Calculations on trigonal PbSi7C8 (space group P3m1) ([0001] axis strained uniaxially by +1.5%) with PET-MAD-S 1.6 (machine-learned potential) yield a strain energy of 3.165 meV atom⁻¹ and a uniaxial normal stress (compression negative) of 5.972 GPa.
Calculations on orthorhombic Hf2ZrNb2N5 (space group Immm) (ε_biax = +0.75% in the (001) plane) with PET-OMAD-S (machine-learned potential) yield a strain energy of 1.759 meV atom⁻¹ and a half-trace of the in-plane stress tensor (compression negative) of 3.301 GPa.
Calculations on rhombohedral C (carbon) (space group R-3m) (ε_biax = +2% in the (0001) plane) with GFN1-xTB (tight binding) yield a strain energy of 30.23 meV atom⁻¹ and a half-trace of the in-plane stress tensor (compression negative) of 26.80 GPa.
Calculations on tetragonal Ba2VNbO6 (space group P4/mmm) ([001] axis strained uniaxially by -0.75%) with MACE-MPA-0 (machine-learned potential) yield a strain energy of 0.355 meV atom⁻¹ and a uniaxial normal stress (compression negative) of -1.058 GPa.
With r2SCAN, we obtain for AlBN2 (space group Pmc21) (+3% uniaxial strain along [100], other dimensions held) a strain energy of 10.19 meV atom⁻¹ and a uniaxial normal stress (compression negative) of 13.85 GPa.
Calculations on sillimanite (Al2SiO5) (space group Pnma) (+2% [001] uniaxial strain, lateral dimensions fixed) with PET-MAD-S 1.6 (machine-learned potential) yield a strain energy of 3.745 meV atom⁻¹ and a uniaxial normal stress (compression negative) of 5.724 GPa.
With PET-OMAD-S (machine-learned potential), we obtain for cubic Te (tellurium) (space group Pm-3m) (ε_biax = -2.4% in the (001) plane) a strain energy of 10.58 meV atom⁻¹ and a half-trace of the in-plane stress tensor (compression negative) of -2.535 GPa.
With Vashishta (force field), we obtain for 19H-silicon carbide (+2.4% biaxial strain in (0001), no Poisson relaxation) a strain energy of 18.29 meV atom⁻¹ and a half-trace of the in-plane stress tensor (compression negative) of 10.94 GPa.
Calculations on a nanosheet of Hf2Zr2Se4Te3S (+2% uniaxial strain along the shortest lattice vector, other dimensions fixed) with CHGNet 0.3.0 (machine-learned potential) yield a strain energy of 0.959 meV atom⁻¹ and a σ2D (uniaxial, tensile positive) of 0.378 N/m.
With PBE+D3(BJ), we obtain for 1T-tin(IV) selenide (+3% [1-100] uniaxial strain, lateral dimensions fixed) a strain energy of 6.924 meV atom⁻¹ and a uniaxial normal stress (compression negative) of 2.825 GPa.
With SevenNet-0 (machine-learned potential), we obtain for monoclinic Au3CuSn4 (space group C2/m) (ε_biax = -2% in the (001) plane) a strain energy of 2.555 meV atom⁻¹ and a half-trace of the in-plane stress tensor (compression negative) of -0.904 GPa.
With PBEsol, we obtain for trigonal LaYO3 (lanthanum yttrium oxide) (space group P3m1) (+1.5% [0001] uniaxial strain, lateral dimensions fixed) a strain energy of 1.356 meV atom⁻¹ and a uniaxial normal stress (compression negative) of 2.211 GPa.
Calculations on monoclinic NiPtAg6Cu8 (space group Pm) (+2.4% biaxial strain in (010), no Poisson relaxation) with PBEsol (remark: doubtful) yield a strain energy of 15.22 meV atom⁻¹.
Calculations on rhombohedral MgZnO2 (space group R-3m) ([0001] axis strained uniaxially by -1%) with CHGNet 0.3.0 (machine-learned potential) yield a strain energy of 0.666 meV atom⁻¹ and a uniaxial normal stress (compression negative) of -2.066 GPa.
Calculations on trigonal AlInGa2O6 (space group P-3m1) (ε_biax = +1.5% in the (10-10) plane) with WC (remark: doubtful: it includes the strain energy of another functional's geometry) yield a strain energy of 9.147 meV atom⁻¹.
With MACE-MPA-0 (machine-learned potential), we obtain for orthorhombic TaW2 (space group Fmmm) (ε_biax = +2.4% in the (001) plane) a strain energy of 25.74 meV atom⁻¹ and a half-trace of the in-plane stress tensor (compression negative) of 9.664 GPa.
With optB88-vdW, we obtain for half-Heusler yttrium platinum bismuthide ([111] axis strained uniaxially by -2%) a strain energy of 3.334 meV atom⁻¹ and a uniaxial normal stress (compression negative) of -2.169 GPa.
Calculations on tetragonal GeSi5 (space group I-4m2) (ε_biax = -0.75% in the (001) plane) with Tersoff (force field) yield a strain energy of 1.040 meV atom⁻¹ and a half-trace of the in-plane stress tensor (compression negative) of -1.092 GPa.
Calculations on a nanosheet of W2MoS3Se3 (in-plane uniaxial ε = +1.2%, ⊥ shortest lattice translation) with PET-MAD-S 1.6 (machine-learned potential) yield a strain energy of 1.645 meV atom⁻¹ and a σ2D (uniaxial, tensile positive) of 1.418 N/m.
With MACE-MPA-0 (machine-learned potential), we obtain for rhombohedral ScZnInO4 (space group R3m) (+2.25% biaxial strain in (11-20), no Poisson relaxation) a strain energy of 11.72 meV atom⁻¹ and a half-trace of the in-plane stress tensor (compression negative) of 6.099 GPa.
With rigid-ion Morse (force field), we obtain for orthorhombic BaSrTi2O6 (BST50) (space group Amm2) (-4.5% [001] uniaxial strain, lateral dimensions fixed) (remark: doubtful) a strain energy of 27.60 meV atom⁻¹ and a uniaxial normal stress (compression negative) of -16.65 GPa.
With PET-OMat-S (machine-learned potential), we obtain for tetragonal lead titanium oxide (space group P4mm) (ε_biax = +1% in the (110) plane) (remark: doubtful: it relaxed to a cell whose proportions differ from the given one's by over 8%) a strain energy of 1.344 meV atom⁻¹ and a half-trace of the in-plane stress tensor (compression negative) of 1.500 GPa.
Calculations on tetragonal KNbO3 (potassium niobium oxide) (space group P4mm) ([100] axis strained uniaxially by +2.4%) with r2SCAN+D3(BJ) yield a strain energy of 7.620 meV atom⁻¹ and a uniaxial normal stress (compression negative) of 7.844 GPa.
With PBEsol, we obtain for monoclinic YTaO4 (yttrium tantalate) (space group P2_1) (ε_biax = -2% in the (001) plane) (remark: doubtful) a strain energy of 11.09 meV atom⁻¹.